{"formula": "cubic Laves phase W2Hf", "case": "neutral W monovacancy, calculated in a cell of 24 atoms", "xc": "PBEsol", "avg. 1NN radial relaxation around the defect (+ outward, − inward) [Å]": -0.093, "largest displacement of a host atom [Å]": 0.096}